Calculated properties

With r2SCAN meta-GGA, we obtain for YAcAl2O6 (R32, rhombohedral) a net magnetic moment of 0.00 μB per atom. With r2SCAN meta-GGA, we obtain for NaCu3TiSe4 (P-43m, cubic) a net magnetic moment of 0.00 μB per atom.